Simulation summary

The recoil ejection of MgCl from the surface of MgO(100) with each replaced O exchanged for 2 Cl, 5.7 per nm², starting from the bare surface (kick along the outward normal to the group MgCl as a whole with ligands that it shared with its neighbours, which has 5 Mg-Cl and 1 Cl-Mg bonds to the surface and whose Mg lies 1.42 Å below the highest atom, 1.41 nm² cell at 0 K, one trajectory after a recoil of 7.92 eV, the departing fragment being the kicked atoms with any ligands that hung on them, less any that have broken away) was studied in r²SCAN molecular dynamics, where its force pulling the departing fragment back (at 88.63 fs) equals 2.34 eV/Å, its force pulling the departing fragment back (at 113.99 fs) equals 1.33 eV/Å, its force pulling the departing fragment back (at 140.81 fs) equals 0.01 eV/Å, its force pulling the departing fragment back (at 170.06 fs) equals 0.99 eV/Å, its force pulling the departing fragment back (at 208.69 fs) equals 0.93 eV/Å and its force pulling the departing fragment back (at 258.55 fs) equals -0.50 eV/Å.

An Os substitutional on Ga (OsGa) in CuAu-I ordered GaInAs₂ in P4̄m2, tetragonal (q = +1, mostly random alloy modeled by alternating In/Ga (001) layers) was studied in r2SCAN (remark: such values missed their lab check, which had only other elements; one k-point can split like atoms by about 0.3 eV), where its initial-state Ga 2p binding-energy shift from the perfect crystal (one atom 4.1 Å from the defect's centre) equals 0.19 eV, its initial-state Ga 2p binding-energy shift from the perfect crystal (mean over 3 atoms 4.2 Å from the defect's centre) equals 0.18 eV and its initial-state In 3d binding-energy shift from the perfect crystal (mean over 8 atoms 4.2 Å from the defect's centre) equals 0.21 eV.